When the neutral Cl vacancy (V_Cl) (site 2 of 3) in orthorhombic Ru2Cl5I (Amm2, orthorhombic) (pure-element reservoirs, 32-atom supercell) is calculated with BEEF-vdW (remark: doubtful: it includes the strain energy of another functional's geometry), the energy of formation is 2.3 eV.

We ran PBEsol on monoclinic lutetium yttrium oxide (LuYO4) (Cm, monoclinic) and found that its volume is 12 Å³ per atom.